With DD-PBE0 on HSE06 geometries, we obtain for the vacancy–C complex (VB–CB) in B1 N1 [No. 216] (charge 0, spin 1, about Cs symmetry, nucleus: B with 4 N at 1.51 to 1.58 Å, 3.04 Å from the atom with the most spin, mean of 2 alike) an isotropic ¹¹B hyperfine coupling a of -8.19 MHz, an axial ¹¹B hyperfine coupling b (A∥ = a + 2b) of 1.13 MHz, a quadrupole coupling eQVzz/h of ¹¹B of -0.47 MHz and a net spin on the atom (in its Voronoi cell) of -0.007 electrons.